CaMg4O5 (R-3m) was studied in PBE0, where its calculated widest band gap in the vicinity of the Fermi level equals 6.819 eV and its calculated HOMO-LUMO gap equals 6.819 eV. Within PW91, the (11-20) surface of Li2TaSbO6 (R-3) (10.4 Å film) is found to have an electron affinity of 4.96 eV. Within revPBE, the (001) surface of MnP-type NiSi (Pnma) (11.0 Å film) (remark: doubtful: it includes the strain energy of another functional's geometry) is found to have a γ_surf of 1.74 J m⁻². Within r²SCAN, the neutral Pt vacancy in a sheet of PtSe2 (36-atom cell, Pt-rich) (remark: doubtful: it includes the strain energy of another functional's geometry) is found to have a defect formation enthalpy ΔHf of 3.68 eV.